r2SCAN + SOC predicts that GeOSr$_3$ (space group Imma) (remark: The undoped crystal's own electrons and holes change the coefficient by 10 μV/K or more up to 10¹⁸ per cm³ at 600 K and up to 10¹⁹ at 900 K, and the second set's often at heavier doping and lower temperature too. Those values hang on the gap, and on giving electrons and holes the same relaxation time. r2SCAN usually makes a gap too narrow. HSE06 gives these bands a gap of 0.56 eV) has an undoped thermopower S at 300 K with relaxation time inversely proportional to the DOS of 278 uV/K, an undoped thermopower S at 600 K with relaxation time inversely proportional to the DOS of 83 uV/K and an undoped thermopower S at 900 K with relaxation time inversely proportional to the DOS of 20 uV/K.
HSE06 + SOC gives AgFSeSn (space group P4/nmm) an undoped thermopower S at 900 K with relaxation time inversely proportional to the DOS of -232 uV/K.